Q: What does CCSD(T)//ωB97X-D3(BJ) give for gaseous Mo(EtCp) (name: (ethylcyclopentadienyl)molybdenum) (remark: not checked against measurements)?
A: The adiabatic ionization energy (AIE) including structural rearrangement of the cation is 5.50 eV, the VEA is 0.95 eV and the VDE of the anion is 1.25 eV.

Q: What does PBE0-D3(BJ)//ωB97X-D3(BJ) give for gaseous Cr(CO)4(NMe3) (name: tetracarbonyl(trimethylamine)chromium) (remark: not checked against measurements; the double hybrid and the other functionals disagree; a ground state's spin is unsure)?
A: The IE_ad is 6.74 eV.

Task: estimate the ωB97M-V//ωB97X-D3(BJ) result for gaseous AlCl(iPr-amd) (name: chloro(N,N'-diisopropylacetamidinato)aluminium) (remark: not checked against measurements).
Answer: IE_ad 5.23 eV

Q: What does r2SCAN-D4//ωB97X-D3(BJ) give for gaseous SbH2(NiPr2) (name: (diisopropylamido)dihydridoantimony) (remark: not checked against measurements; the ion is at best metastable)?
A: The IE_ad is 6.94 eV, the EA_ad is -0.01 eV and the VDE of the anion is 1.20 eV.

Q: What does ωB97M-V//ωB97X-D3(BJ) give for gaseous Co(CO)2(py) (name: dicarbonyl(pyridine)cobalt) (remark: not checked against measurements)?
A: The IE_ad is 5.37 eV.

Q: What does B2GP-PLYP-D3(BJ)//ωB97X-D3(BJ) give for gaseous Cr(CO)4(NH3) (name: amminetetracarbonylchromium) (remark: not checked against measurements; the double hybrid and the other functionals disagree; a ground state's spin is unsure; spin-contaminated; this method's vertical and adiabatic electronic energies are in an impossible order, so at least one is poor)?
A: The IE_ad is 8.35 eV.

Task: estimate the CCSD(T)//ωB97X-D3(BJ) result for gaseous ZnMe(iBu) (name: isobutyl(methyl)zinc) (remark: not checked against measurements).
Answer: IE_ad 8.40 eV

Task: estimate the ωB97M-V//ωB97X-D3(BJ) result for gaseous NbF4(NMe3) (name: tetrafluoro(trimethylamine)niobium) (remark: not checked against measurements).
Answer: IE_ad 6.94 eV

Q: What does CCSD(T)//ωB97X-D3(BJ) give for gaseous BCl(NMe2)2 (name: chlorobis(dimethylamino)borane) (remark: not checked against measurements)?
A: The IE_ad is 8.02 eV.

Q: What does PBE0-D3(BJ)//ωB97X-D3(BJ) give for gaseous NbCl4(NHtBu) (name: (tert-butylamido)tetrachloroniobium) (remark: not checked against measurements; the ion is at best metastable)?
A: The IE_ad is 8.45 eV.

Q: What does B2GP-PLYP-D3(BJ)//ωB97X-D3(BJ) give for gaseous Ta(CH2SiMe3)Cl4 (name: tetrachloro(trimethylsilylmethyl)tantalum) (remark: not checked against measurements; the ion is at best metastable)?
A: The IE_ad is 9.05 eV.